Simulation summary

Crystal, Symmetry, System, Functional, Density of states N(E) averaged over approximately EF ± 0.4 eV [states/eV per atom]
Ge5Si3C6, Cm, "Al_Si center (site 3 of 3), 1 in 9", HSE06, 0.108
Ti5Pt3, Cmmm, "neutral V_Ti center (site 1 of 3), 32-atom cell", HSE06, 0.799
IrSn2, Fm-3m, "substitutional vanadium impurity at the tin site, 1 in 16", r2SCAN, 0.398
CaPd2Ga3, P6/mmm, -, r2SCAN+SOC, 0.407